Simulation summary

Formula & System & Method & Mean O bond length [Å] \\
\hline
polar orthorhombic (Pca21) ZrO$_2$ with La on 3.12% of the cation sites and Cl on 1.56% of the anion sites & stress-free, one quasi-random Zr31LaO63Cl cell & r2SCAN+rVV10 & 2.150 \\
Y-substituted polar orthorhombic HfO$_2$ with Y on 6.25% of cation sites and 1.56% of the O sites vacant to compensate it & (111) film at +3% biaxial strain, one quasi-random Hf30Y2O63 cell & r2SCAN+rVV10 & 2.143 \\